Simulation summary

When the Te–vacancy pair in diamond cubic elemental silicon (#227) (charge -1, spin 1/2, about Cs symmetry, nucleus: Si with 4 Si at 2.36 to 2.37 Å, 6.15 Å from the atom with the most spin, mean of 2 alike) is calculated with DD-PBE0 on HSE06 geometries (remark: the isotropic part lacks core polarization), the ²⁹Si isotropic hf coupling (Axx + Ayy + Azz)/3 is -8.89 MHz and the b(²⁹Si) (A∥ = a + 2b) is -1.71 MHz.